DFT results

Formula, Case, Theory, Remark, Energy of the solute at its most stable segregation site minus that on a substitutional site in bulk TiSi2 [eV]
Ni substituting for Si at the coherent interface of C54 TiSi2(001) with O-terminated α-quartz SiO2(0001), "one solute atom per 0.59 nm², matched at 1:1 surface cells, rotated by 0.1°, SiO2 strained by -2.9% and -3.4%, with a the shortest axis and c the longest", r²SCAN, "not checked against measurements; an idealized interface, with no sites tried inside the SiO2", -1.58